When a superlattice of alternating rutile TiO<sub>2</sub> and GeO<sub>2</sub> layers in the (110) orientation (1 and 1 cation planes in turn, stress-free, space group Pmm2) is calculated with DFT (PBEsol) (remark: not checked against measurements), the softest optical mode frequency at Γ (24 atoms per cell, LO-TO splitting not included) is 87 cm-1 and the Gamma-point frequency of the top optical branch (24-atom cell, nonanalytic term omitted) is 819 cm-1.
When rutile TiO2 with 2 Al for Ti and 1 O vacancy in 16 formula units (lowest arrangement found, (101) film at 0% biaxial strain, space group Cm) is calculated with DFT (PBEsol) (remark: not checked against measurements; functionals give different space groups; for one orientation of the dopants), the softest optical mode frequency at Γ (47 atoms per cell, LO-TO splitting not included) is 65 cm-1 and the Gamma-point frequency of the top optical branch (47-atom cell, nonanalytic term omitted) is 883 cm-1.
We ran DFT (PBEsol) on perovskite LaAlO3 ((111) film at -2% biaxial strain, space group C2/m) (remark: not checked against measurements) and found that its softest optical mode frequency at Γ (20 atoms per cell, LO-TO splitting not included) is 42 cm-1 and its Gamma-point frequency of the top optical branch (20-atom cell, nonanalytic term omitted) is 786 cm-1.
We ran DFT (PBEsol) on rutile TiO2 ((001) film at +3% biaxial strain, space group I-4) (remark: not checked against measurements) and found that its softest optical mode frequency at Γ (24 atoms per cell, LO-TO splitting not included) is 44 cm-1 and its Gamma-point frequency of the top optical branch (24-atom cell, nonanalytic term omitted) is 766 cm-1.
We ran DFT (PBEsol) on a (110) superlattice of rutile TiO2 and ZrO2 (2 and 2 cation planes in turn, stress-free, space group P-1) (remark: not checked against measurements) and found that its softest optical mode frequency at Γ (48 atoms per cell, LO-TO splitting not included) is 57 cm-1 and its Gamma-point frequency of the top optical branch (48-atom cell, nonanalytic term omitted) is 798 cm-1.
We ran DFT (PBEsol) on anatase-phase TiO<sub>2</sub> with 1 Nd substituted for Ti and 1 H inserted interstitially in a cell of 8 formula units (lowest arrangement found, stress-free, space group P1) (remark: not checked against measurements) and found that its softest optical mode frequency at Γ (25 atoms per cell, LO-TO splitting not included) is 59 cm-1 and its Gamma-point frequency of the top optical branch (25-atom cell, nonanalytic term omitted) is 3296 cm-1.
When anatase-type TiO<sub>2</sub> with Ti-site co-doping by 1 Bi and 1 Ta per 8 formula units (lowest arrangement found, stress-free, space group P1) is calculated with DFT (PBEsol) (remark: not checked against measurements), the softest optical mode frequency at Γ (24 atoms per cell, LO-TO splitting not included) is 47 cm-1 and the Gamma-point frequency of the top optical branch (24-atom cell, nonanalytic term omitted) is 908 cm-1.
We ran DFT (PBEsol) on TiO<sub>2</sub> (rutile) ((110) film strained 25% of the way to the lattice of WO2, space group Imma) (remark: not checked against measurements) and found that its softest optical mode frequency at Γ (24 atoms per cell, LO-TO splitting not included) is 41 cm-1 and its Gamma-point frequency of the top optical branch (24-atom cell, nonanalytic term omitted) is 792 cm-1.
We ran DFT (PBEsol) on perovskite SrZrO<sub>3</sub> with 4 Sr replaced by Ba in a supercell of 8 formula units (one quasi-random cell, stress-free, space group Pmm2) (remark: not checked against measurements) and found that its softest optical mode frequency at Γ (40 atoms per cell, LO-TO splitting not included) is 27 cm-1 and its Gamma-point frequency of the top optical branch (40-atom cell, nonanalytic term omitted) is 784 cm-1.
When a superlattice of alternating rutile TiO<sub>2</sub> and SiO<sub>2</sub> layers in the (101) orientation (2 and 2 cation planes in turn, stress-free, space group P21/c) is calculated with DFT (PBEsol) (remark: not checked against measurements), the softest optical mode frequency at Γ (48 atoms per cell, LO-TO splitting not included) is 107 cm-1 and the Gamma-point frequency of the top optical branch (48-atom cell, nonanalytic term omitted) is 872 cm-1.
When anatase-type TiO<sub>2</sub> with Ti-site co-doping by 2 Mg and 4 Ta per 12 formula units (lowest arrangement found, stress-free, space group P-1) is calculated with DFT (PBEsol) (remark: not checked against measurements), the softest optical mode frequency at Γ (36 atoms per cell, LO-TO splitting not included) is 71 cm-1 and the Gamma-point frequency of the top optical branch (36-atom cell, nonanalytic term omitted) is 868 cm-1.
We ran DFT (PBEsol) on the perovskite modification of SrZrO<sub>3</sub> ((110) film at 0% biaxial strain, space group P-1) (remark: not checked against measurements) and found that its softest optical mode frequency at Γ (20 atoms per cell, LO-TO splitting not included) is 95 cm-1 and its Gamma-point frequency of the top optical branch (20-atom cell, nonanalytic term omitted) is 777 cm-1.
We ran DFT (PBEsol) on La-substituted anatase TiO<sub>2</sub> with 4 La on the Ti sublattice and 2 vacancies on the O sublattice per 8 f.u. (lowest arrangement found, stress-free, space group P21/c) (remark: not checked against measurements; the anatase cell is probably only metastable; the anatase cell is partly reconstructed) and found that its softest optical mode frequency at Γ (22 atoms per cell, LO-TO splitting not included) is 32 cm-1 and its Gamma-point frequency of the top optical branch (22-atom cell, nonanalytic term omitted) is 873 cm-1.
When the perovskite modification of NdAlO<sub>3</sub> (stress-free, space group Pnma) is calculated with DFT (PBEsol) (remark: not checked against measurements; functionals give different space groups), the softest optical mode frequency at Γ (20 atoms per cell, LO-TO splitting not included) is 33 cm-1 and the Gamma-point frequency of the top optical branch (20-atom cell, nonanalytic term omitted) is 756 cm-1.
We ran DFT (PBEsol) on Ruddlesden-Popper Ba2ZrO4 ((001) film at -2% biaxial strain, space group I4/mmm) (remark: not checked against measurements; its symmetry isn't settled; a negative frequency is imaginary) and found that its softest optical mode frequency at Γ (28 atoms per cell, LO-TO splitting not included) is -11 cm-1 and its Gamma-point frequency of the top optical branch (28-atom cell, nonanalytic term omitted) is 840 cm-1.
We ran DFT (PBEsol) on anatase-phase TiO<sub>2</sub> with 2 Ti replaced by La and 2 O replaced by F in a cell of 8 formula units (lowest arrangement found, stress-free, space group P-1) (remark: not checked against measurements; the anatase cell is partly reconstructed) and found that its softest optical mode frequency at Γ (24 atoms per cell, LO-TO splitting not included) is 39 cm-1 and its Gamma-point frequency of the top optical branch (24-atom cell, nonanalytic term omitted) is 810 cm-1.